First-principles data

* tetragonal Cs3(SeO4)F in I4/mcm: DFT-HSE06 calculated lowest direct bandgap 6.23 eV, calculated band gap with SOC 6.20 eV
* triclinic C10H19N2O5P in P-1: DFT-HSE06 calculated lowest direct bandgap 6.82 eV, calculated band gap with SOC 6.79 eV
* monoclinic ordered NaBr0.5Cl0.5O3 in P21: DFT-HSE06 calculated lowest direct bandgap 6.54 eV, calculated band gap with SOC 6.46 eV
* LiBa2IO6 in Fm-3m: DFT-HSE06 calculated lowest direct bandgap 4.21 eV, calculated band gap with SOC 4.21 eV, calculated minimum vertical band gap in the presence of SOC 4.21 eV